Simulation summary

| Compound | Symmetry | Theory | net magnetic moment μ [μB/atom] |
|---|---|---|---|
| Ba2Fe3CuGa10 | Cm | GGA-PBEsol | 0.20 |